Computed values

r²SCAN+rVV10 shifted to the HSE06 gap predicts that OsC$_{3}$O$_{3}$I$_{2}$ [C2/m, monoclinic] has a refractive index n$_{b}$ at 589 nm of 2.12, a refractive index (589 nm, 37° from c) of 2.13 and a refractive index n at 19° from [100] (λ = 589 nm) of 2.25.
r²SCAN+rVV10 gives Na2SrCeBr8 [P2/m] a splitting of the top two valence bands of 0.10 eV.